Calculated properties

Within r2SCAN meta-GGA, Mo substituting for Al at the Σ3 (111)[1$\bar{1}$0] symmetric tilt grain boundary in IrAl with the CsCl structure (substituting on the most compressed Al site, one solute atom per 0.62 nm²) (remark: not checked against measurements) is found to have a segregation energy from a substitutional site in bulk IrAl (negative if bound) of -1.27 eV.